{"compound": "W4TiN5", "space_group": "I4/m", "system": "at 3 GPa", "method": "DFT (PBE)", "density of states within about 0.2 eV of the Fermi level [states/eV per atom]": 0.484}
{"compound": "SnPtS4", "space_group": "P2/m, no. 10", "system": "-1.5% biaxial strain parallel to (001)", "method": "HSE06@PBE", "theoretical smallest direct gap [eV]": 1.589}
{"compound": "Zr2FeCu3", "space_group": "R-3m, no. 166", "method": "PET-OMat-S (machine-learned potential)", "shear modulus (Hill average) [GPa]": 42.98, "Young's modulus (Hill average) [GPa]": 115.5, "elastic constant C11 [GPa]": 176.3, "elastic constant C12 [GPa]": 113.4, "elastic constant C13 [GPa]": 82.83, "elastic constant C33 [GPa]": 196.6}
{"compound": "KCrBi2O7", "space_group": "C2, no. 5", "method": "DFT (PBEsol)", "remark": "doubtful", "density of states within about 0.4 eV of the Fermi level [states/eV per atom]": 0.415}
{"compound": "AgCuZn2", "space_group": "P4/mmm, no. 123", "system": "under uniaxial strain of +4.5% in the [110] direction", "method": "DFT (PBEsol)", "density of states within about 0.2 eV of the Fermi level [states/eV per atom]": 0.238, "mean Fermi velocity [10⁵ m/s]": 12.71, "energy relative to the unstrained cell [meV/atom]": 8.345, "uniaxial stress, positive in tension [GPa]": 3.829}
{"compound": "Na2Li2Se3O", "space_group": "P3m1", "method": "MACE-MPA-0+D3(BJ) (machine-learned potential)", "remark": "without LO-TO splitting", "top optical phonon [cm-1]": 606}
{"compound": "Mn3Co3Pt2", "space_group": "P4mm, no. 99", "system": "under uniaxial strain of +1.2% in the [110] direction", "method": "DFT-LDA", "remark": "not the ground state", "net moment [μB/atom]": 2.01}
{"compound": "ZrSnSe2Te2", "system": "atomically thin sheet, under an in-plane biaxial strain of +3%", "method": "MACE-MPA-0 (machine-learned potential)", "energy relative to the unstrained cell [meV/atom]": 14.50, "mean in-plane stress, positive in tension [N/m]": 1.552}
{"compound": "WTaS4", "space_group": "P-3m1, no. 164", "method": "PBE+D3(BJ)", "density [g/cm³]": 7.538, "mean distance to the nearest neighbour [Å]": 2.436, "lattice constant a [Å]": 3.227, "lattice constant c [Å]": 24.08, "mean distance from the Ta site to its 6 nearest neighbours [Å]": 2.450}
{"compound": "Ta2CN", "space_group": "P-6m2, no. 187", "system": "under uniaxial strain of +2.4% in the [0001] direction", "method": "SCAN", "volume [Å³/atom]": 11.2}
{"compound": "Pb2Hg2S3Se", "space_group": "P3m1", "method": "DFT (PBE)", "mean electron mass [m_e]": 0.13}
{"compound": "rock-salt zinc oxide", "method": "DFT-LDA", "energy of formation [eV/atom]": -1.58, "measured": "ZnO (hexagonal, P63mc): formation enthalpy = -348 kJ/mol (293 K)"}